First-principles data

crystal, symmetry, system, theory, remark, theoretical band gap [eV]
gamma-H4NBr, P4/nmm, -0.75% uniaxial strain along [100], B3LYP, "doubtful: the step to a band edge, which was taken from another method's bands, may not hold here", 5.9